DFT results

Crystal & System & Theory & Remark & Shortest nonbonded distance from adsorbate Si to surface O [Å] & Largest change in Si-Cl bond length on adsorption [Å] & Largest change in Si-H bond length on adsorption [Å] \\
\hline
SiH2Cl2 adsorbed on bare α-MoO3(010) & coverage 0.77 per nm², intact & r2SCAN+rVV10 & at best metastable, as a reacted form is lower in r2SCAN+rVV10 & 3.16 & 0.006 & -0.002 \\